Calculated properties

Sr2IrBiO6 in P-1, no. 2; MACE-MPA-0 (machine-learned potential) (remark: not the ground state; doubtful); bulk modulus: 117 GPa
CaHgBr2 in R-3m, (11-20) surface, 10.4 Å film; GGA-PBEsol; mean distance to the nearest neighbour: 2.890 Å; distance between the film's outermost nuclei: 8.552 Å; shortest distance between two atoms: 2.723 Å
La4Zn3Ga in R-3m, no. 166, (11-20) face, 5.2 Å film; HISS; work function: 2.89 eV
CaPt3P in Pm, no. 6, V_Ca^×, 30-atom cell; r²SCAN; density of states within about 0.4 eV of the Fermi level: 0.394 states/eV per atom